Simulation summary

cubic CoGaGe(110) surface (F4̄3m, no. 216), film thickness 7.9 Å by BEEF-vdW → work function 4.7 eV
tetragonal AlLa₂Ni₄P₃ (P4̄m2, no. 115), Ga_Al defect, on 1 of 4 sublattice sites by r²SCAN → density of states within about 0.4 eV of the Fermi level 0.541 states/eV per atom
orthorhombic Ga₄PdRh₃Y₂ (C222, no. 21) by HSE06 → density of states within about 0.4 eV of the Fermi level 0.446 states/eV per atom
Ta4Se9S3 (Pm) by OFR2 → density of states within about 0.4 eV of the Fermi level 0.209 states/eV per atom
triclinic PtSn₃Sr₃ (P1̄, no. 2) by r2SCAN+D3(BJ)-ATM → density of states within about 0.4 eV of the Fermi level 0.401 states/eV per atom
trigonal HfSe₂Te₂Ti (P3m1, no. 156), I_Te defect (site 2 of 4), on 1 of 12 sublattice sites by r2SCAN+D3(BJ) → density of states within about 0.4 eV of the Fermi level 0.422 states/eV per atom
K2CdSnS4 (I-42m) by r²SCAN → formation energy -1.1 eV/atom
orthorhombic Mg₂PbSe₂Te (Cmc2₁, no. 36) by LDA → theoretical band gap 1.6 eV
cubic BiPtSb (P2₁3, no. 198) by GGA-PBEsol → theoretical band gap 0.0 eV
Sn2ReWS6Se2 (Cm) by BEEF-vdW → formation energy -0.2 eV/atom
monoclinic Mo₆Ti (C2/m, no. 12) by vdW-DF-C09 → theoretical band gap 0.0 eV
elpasolite CrF₆K₂Na, Co_Cr defect, on 1 of 4 sublattice sites by BEEF-vdW (remark: doubtful: the moment doesn't fit the electron count, so bands are partly filled on this k-mesh) → theoretical widest gap near the Fermi level 1.962 eV, theoretical gap between filled and empty levels 0.000 eV